Computed values

PbYO2Cl in I4mm by r2SCAN → magnetic moment per atom 0.00 μB per atom
Mg₅Hg₃ in P6₃/mcm by r²SCAN+rVV10 → magnetic moment per atom 0.00 μB per atom
NaZnSiO3(OH) in P212121 by r2SCAN → mass per unit volume 3.27 g cm⁻³, energy above the convex hull of competing phases -5 meV/atom, E_coh 4.78 eV per atom
SrMgIn₈ in P4/m by PBEsol → magnetic moment per atom 0.00 μB per atom
IrB in Cmcm by r2SCAN → mass per unit volume 14.66 g cm⁻³, E_coh 6.92 eV per atom, Fermi-level density of states 0.11 per eV per atom
TaSb2 in C2/m, wavelength: 633, thickness: 10 by PBE → minimum plasma energy over polarizations 1.32 eV, reflectance R at λ = 633 nm 52 %, −ε_1/ε_2 at 633 nm 0.00, L* 77, CIELAB red–green component 0.00, CIE 1976 colour parameter b* -1
LiCa₂AlH₂ in P-4m2 by r2SCAN → mass per unit volume 1.63 g cm⁻³, energy above the convex hull of competing phases 138 meV/atom, E_coh 2.63 eV per atom, Fermi-level density of states 0.24 per eV per atom
CuZn in P2₁3 by PBEsol → magnetic moment per atom 0.00 μB per atom
InGa3Se6 in P1 by r2SCAN (remark: without LO-TO splitting) → highest-frequency Γ mode without LO–TO splitting 284 1/cm
RbB₂F₇ in Cm by r2SCAN (remark: without LO-TO splitting) → highest-frequency Γ mode without LO–TO splitting 1258 1/cm
SbAsO₃ in Cc by derived from perturbation theory for the dielectric response (r²SCAN) → in-plane birefringence 0.142
RbCuSe in Cmcm, element: Cu by PBEsol, harmonic → lowest zone-centre optic phonon frequency in PBEsol (negative values denote imaginary modes) 16 1/cm, GGA-PBEsol frequency of the top Gamma-point phonon excluding the LO shift 319 1/cm, lowest cell-doubling zone-boundary phonon frequency from PBEsol (imaginary frequencies given as negative) -11 1/cm, most negative phonon frequency (PBEsol, 0 if no imaginary modes) -11 1/cm, upper edge of the PBEsol phonon spectrum 324 1/cm
HfTe₄ in P4/nmm by r2SCAN → solar absorptance of a flat surface 43 %, −ε_1/ε_2 at 633 nm 0.00, reflectance R at λ = 633 nm 50 %, visible light transmittance of a film 10 nm thick 30 %
NbNi₂Rh in Pmmn by r2SCAN → mass per unit volume 10.09 g cm⁻³, energy above the convex hull of competing phases 4 meV/atom, E_coh 5.67 eV per atom, Fermi-level density of states 0.36 per eV per atom
InGaS3 in Cmc21 by r²SCAN+rVV10 → mass per unit volume 4.18 g cm⁻³, energy above the convex hull of competing phases -9 meV/atom, E_coh 3.78 eV per atom
RbSrAu₂Sb₂ in P-3m1 by r²SCAN+rVV10 → mass per unit volume 7.26 g cm⁻³, energy above the convex hull of competing phases 2 meV/atom, E_coh 3.40 eV per atom, Fermi-level density of states 0.21 per eV per atom
Zr₂BCl₂ in P-3m1 by optB86b-vdW → formation energy from the elements -1.56 eV per atom
NaSrHfSbO₆ in F-43m by r²SCAN with independent particles and HSE06's gap, at long wavelengths → zero-frequency birefringence at the independent-particle level 0.000, long-wavelength refractive index (IPA) 1.87
KAlSiO₄ in I-4 by r2SCAN → formation energy from the elements -3.00 eV per atom [experimental value: KAlSiO4 (kaliophilite): formation enthalpy -3.1408 eV/atom (298 K)]
ScPtSi in Pnma by r²SCAN, from the optical spectrum → free-carrier plasma energy 3.89 eV
Mg6PdAl2 in P-62m, compare: mixture by LDA against the same mixture → formation energy with respect to competing phases (LDA) 55 meV/atom
Rb₃NbS₄ in Pnma by HSE06 → computed band gap 3.42 eV
Nb₂PtAl in Fm-3m by r2SCAN → maximum local magnetic moment 0.32 μ_B, μ_0M 0.22 T, absolute DOS spin polarization at E_F 14 %, ferromagnetic stabilization energy relative to the lowest competing magnetic order 7 meV per magnetic atom
SrBi₃O₄Br₃ in I4mm by rev-vdW-DF2 → mass per unit volume 7.38 g cm⁻³, energy above the convex hull of competing phases 35 meV/atom